Calculated properties

Within r²SCAN+rVV10, the (101) surface of Y2ZnSe4 [Pnma] is found to have an ionisation energy of 5.61 eV.
Within r²SCAN, a (100) slab of gallium ferrite (FeGaO3) [C2/m, no. 12] is found to have an ionisation energy of 5.99 eV.
Within r²SCAN+U, a (001) slab of CuNiO2 [I41/amd, no. 141] is found to have an ionisation energy of 5.49 eV.
Within r²SCAN+rVV10, a (0001) slab of CsCu3S2 [P-3m1, no. 164] is found to have an ionisation energy of 2.74 eV.
A (01-12) slab of beta-strontium cyanamide [R-3m, no. 166] was studied in r²SCAN, where its ionisation energy equals 4.44 eV.
A (001) slab of Cs2Pt(CN)4 [I4/mcm, no. 140] was studied in r²SCAN, where its ionisation energy equals 5.08 eV.
A (102) slab of K2TaVN4 [Pbca, no. 61] was studied in r²SCAN, where its ionisation energy equals 2.98 eV.
Within r²SCAN+rVV10, a (100) slab of Bi2In3S7 [Cmc21, no. 36] is found to have an ionisation energy of 5.59 eV.
Within r²SCAN+U+rVV10, a (111) slab of tenorite (cupric oxide) is found to have an ionisation energy of 5.70 eV. When CuO (monoclinic, C2/c) is measured, the ionisation energy is 5.42 eV.
A (0001) slab of thallium bismuth sulfide (TlBiS2) [P63/mmc, no. 194] was studied in r²SCAN, where its ionisation energy equals 4.48 eV.
A (110) slab of Gd3ZrO5N [Cmc21, no. 36] was studied in r²SCAN, where its ionisation energy equals 4.51 eV.
Within r²SCAN+U+rVV10, the (011) surface of CuSO4 [Pnma] is found to have an ionisation energy of 8.08 eV.
A (100) slab of Sr4RhSn2O10 [P21/c, no. 14] was studied in r²SCAN, where its ionisation energy equals 3.21 eV.
Within r²SCAN, a (100) slab of PbSiC2 [Pna21, no. 33] is found to have an ionisation energy of 4.72 eV.
Within r²SCAN, a (0001) slab of strontium bromide iodide (SrIBr) [P-3m1, no. 164] is found to have an ionisation energy of 6.97 eV.
Within r²SCAN+rVV10, a (112) slab of BaBe2As2 [I4/mcm, no. 140] is found to have an ionisation energy of 4.13 eV.